Calculated properties

1. the aqueous cleavage of the Si-Si bond of SiH3-SiH3 (a cluster model of silicon) by F⁻, 2 further explicit waters, etchant at 1 mol/L, associative path: PBE0-D3(BJ)/SMD//B3LYP-D4 (remark: this method missed its lab check; rough, as its top isn't a saddle) Gibbs energy of activation at 25 °C taken as the largest increase from the reactants or any preceding minimum 83.6 kJ mol⁻¹, log10 k (Eyring, per bond, k in s⁻¹, 25 °C, 1 M etchant) -1.9
2. Ge–Si bond oxidation by aqueous H$_{2}$O$_{2}$/HCl in the GeH$_{3}$-SiH$_{3}$ cluster model of SiGe, one-step oxidation mechanism, with 3 additional explicit waters, etchant as a preformed complex at 1 M: LC-ωPBE-D3(BJ)/SMD//B3LYP-D4 (remark: this method missed its lab check; ωB97M-V's barriers for Ge and SiGe are far above those from measured etch rates) Gibbs energy of activation at 25 °C taken as the largest increase from the reactants or any preceding minimum 152.9 kJ mol⁻¹, decadic logarithm of the Eyring–Polanyi rate per bond in s⁻¹ at 25 °C with the pre-formed etchant complex at 1 mol dm⁻³ -14.0
3. the aqueous cleavage of the Ga-O bond of Ga(OH)2(H2O)-OSi(OH)3 (a cluster model of a silicate of Ga) by HF with H3O⁺, 3 further explicit waters, etchant at 1 mol/L, its parts already together, a path on which the metal first binds the new group: PBE0-D3(BJ)/SMD//B3LYP-D4 (remark: this method missed its lab check; the metal has fewer neighbors than in many solids, so may react far more easily than its film; the metal may hold too few waters; ωB97M-V's barriers on metals are below measured ones; forms with a further bridge, which can be much lower, were left out) Gibbs energy of activation at 25 °C taken as the largest increase from the reactants or any preceding minimum 42.1 kJ mol⁻¹, decadic logarithm of the Eyring–Polanyi rate per bond in s⁻¹ at 25 °C with the pre-formed etchant complex at 1 mol dm⁻³ 5.4
4. Si–Si bond cleavage in the SiGe cluster model Si(OH)$_{3}$-Si(SiH$_{3}$)$_{2}$GeH$_{3}$ by OH⁻ in aqueous solution, extra explicit waters: 3, etchant: 1 M, mechanism: associative: PBE0-D3(BJ)/SMD//B3LYP-D4 (remark: this method missed its lab check) Gibbs energy of activation at 25 °C taken as the largest increase from the reactants or any preceding minimum 64.7 kJ mol⁻¹, log10 k (Eyring, per bond, k in s⁻¹, 25 °C, 1 M etchant) 1.4
5. aqueous cleavage of the Si-Si bond of SiF$_{3}$-SiH$_{2}$PH$_{2}$ (a cluster model of phosphorus-doped silicon) by HF$_{2}$⁻, extra explicit waters: 3, etchant: 1 M, mechanism: associative: PBE0-D3(BJ)/SMD//B3LYP-D4 (remark: this method missed its lab check) Gibbs energy of activation at 25 °C taken as the largest increase from the reactants or any preceding minimum 58.4 kJ mol⁻¹, log10 k (Eyring, per bond, k in s⁻¹, 25 °C, 1 M etchant) 2.6
6. HO$_{2}$⁻-mediated cleavage of the Si-N bond of the silicon nitride cluster model Si(NH$_{2}$)$_{2}$F-N(SiH$_{3}$)$_{2}$ in water, the O-O bond of HO$_{2}$⁻ staying intact, extra explicit waters: 3, etchant: 1 M, mechanism: associative: r2SCAN-D4/SMD//B3LYP-D4 (remark: this method missed its lab check; probably overstates the barrier, as another protonated group would leave first; ωB97M-V's Si-N barriers are far below those from measured etch rates) Gibbs energy of activation at 25 °C taken as the largest increase from the reactants or any preceding minimum 73.0 kJ mol⁻¹, log10 k (Eyring, per bond, k in s⁻¹, 25 °C, 1 M etchant) 0.0
7. Si–C bond scission by water in the low-k SiOCH cluster model SiF$_{3}$–CH$_{3}$ under aqueous conditions, 1 further explicit water, in pure water, associative path: DLPNO-CCSD(T)/CBS//B3LYP-D4 plus ωB97M-V/SMD solvation (remark: this method missed its lab check) Gibbs energy of activation at 25 °C taken as the largest increase from the reactants or any preceding minimum 178.6 kJ mol⁻¹, log10 of the per-bond transition state theory rate in s⁻¹ at 25 °C in pure H2O -18.5
8. silicon nitride wet-etch step in which H2O cleaves the Si-N bond of the model cluster Si(OH)$_{3}$-NHSi(NH$_{2}$)$_{3}$ in aqueous solution, in neat water with 3 additional explicit waters, associative route: PBE0-D3(BJ)/SMD//B3LYP-D4 (remark: this method missed its lab check; ωB97M-V's Si-N barriers are far below those from measured etch rates) Gibbs energy of activation at 25 °C taken as the largest increase from the reactants or any preceding minimum 74.8 kJ mol⁻¹, log10 of the per-bond transition state theory rate in s⁻¹ at 25 °C in pure H2O -0.3
9. aqueous Ta-O scission with OH⁻ as the etching species (TaO(OH)$_{2}$-OTaO(OH)$_{2}$ cluster for Ta$_{2}$O$_{5}$), reactants plus 2 explicit H2O, etchant conc. 1 M, hydrolysis route: PBE0-D3(BJ)/SMD//B3LYP-D4 (remark: this method missed its lab check; rough, as its top isn't a saddle; the metal has fewer neighbors than in many solids, so may react far more easily than its film; the metal may hold too few waters; ωB97M-V's barriers on metals are below measured ones; forms with a further bridge, which can be much lower, were left out) Gibbs energy of activation at 25 °C taken as the largest increase from the reactants or any preceding minimum 42.8 kJ mol⁻¹, log10 k (Eyring, per bond, k in s⁻¹, 25 °C, 1 M etchant) 5.3
10. aqueous Si–Si bond cleavage in SiH(SiH$_{3}$)(OH)-SiH$_{3}$ (a cluster model of silicon) by H2O with the assistance of NH$_{3}$, extra explicit waters: 3, etchant: 1 M, mechanism: associative: ωB97M-V/SMD//B3LYP-D4 (remark: this method missed its lab check) Gibbs energy of activation at 25 °C taken as the largest increase from the reactants or any preceding minimum 51.8 kJ mol⁻¹, log10 k (Eyring, per bond, k in s⁻¹, 25 °C, 1 M etchant) 3.7, log k$_{2}$ (Eyring, per bond, k$_{2}$ in M⁻¹ s⁻¹, 25 °C, infinite dilution) 3.7
11. the aqueous cleavage of the Si-Ge bond of SiH2F-GeH3 (a cluster model of SiGe) by OH⁻, 3 further explicit waters, etchant at 1 mol/L, associative path: ωB97M-V/SMD//B3LYP-D4 (remark: this method missed its lab check; rough, as its top isn't a saddle; ωB97M-V's barriers for Ge and SiGe are far above those from measured etch rates) Gibbs energy of activation at 25 °C taken as the largest increase from the reactants or any preceding minimum 30.3 kJ mol⁻¹, log10 k (Eyring, per bond, k in s⁻¹, 25 °C, 1 M etchant) 7.5, log k$_{2}$ (Eyring, per bond, k$_{2}$ in M⁻¹ s⁻¹, 25 °C, infinite dilution) 7.5
12. the aqueous cleavage of the Si-N bond of Si(OH)3-NHSiH3 (a cluster model of silicon nitride) by water, 2 further explicit waters, in pure water, an alternative to the lowest path found, associative path: ωB97M-V/C-PCM//B3LYP-D4 (remark: this method missed its lab check; ωB97M-V's Si-N barriers are far below those from measured etch rates) Gibbs energy of activation at 25 °C taken as the largest increase from the reactants or any preceding minimum 107.2 kJ mol⁻¹